When the reaction Al* + F* + Zn(C2H5)2(g) → Al(C2H5)* + ZnF(C2H5)(g) at a top Al atom (originally bonded to 5 F) on surface site with coordination number 5 on α-AlF₃(011̄2) (1.92 nm² cell) is calculated with r2SCAN+rVV10 (remark: not checked against measurements; a state may be metastable), the reaction energy of the ligand's uptake is 1.30 eV. When the reaction ZrCl* + F* + SiCl4(g) → ZrCl2* + SiFCl3(g) at a top Zr atom (originally bonded to already come out onto the surface, 6.4 Å from its site, and has 6 F) on fluorinated m-ZrO₂(1̄11) with 18.0 F/nm² (in a rebuilt form of the surface, 1.33 nm² cell) is calculated with r2SCAN+rVV10 (remark: not checked against measurements; the surface has many rebuilt forms, and lower ones may exist; the surface is metastable, as it has a lower form), the reaction energy of the ligand's uptake is -0.30 eV. When the reaction Hf* + F* + Hhfac(g) → Hf(hfac)* + HF(g) at the added Hf atom (originally bonded to 6 F) on HfF4(100) with one added HfF4 unit (1.52 nm² cell) is calculated with HSE06-D3(BJ)//r2SCAN+rVV10 (remark: not checked against measurements), the reaction energy of the ligand's uptake is -0.65 eV. When the reaction Ga* + F* + SiI4(g) → GaI* + SiFI3(g) at a top Ga atom (originally bonded to 5 F) on GaF3(01-12) at its fivefold site (2.01 nm² cell) is calculated with HSE06-D3(BJ)//r2SCAN+rVV10 (remark: not checked against measurements; a state may be metastable), the reaction energy of the ligand's uptake is -0.86 eV.